Computed values

1. SmTaO₄ [P2/c]: GW (G₀W₀@r²SCAN) (remark: 4f levels left out) theoretical VBM–CBM gap 6.2 eV [measured: SmTaO4 (monoclinic): optical gap = 3.68 eV (diffuse reflectance)]
2. Y₄Co₂In₅ [P2/m]: r²SCAN Bader volume averaged over Y sites 16.8 Å^3, Bader volume averaged over Co sites 20.6 Å^3, Bader volume averaged over In sites 30.2 Å^3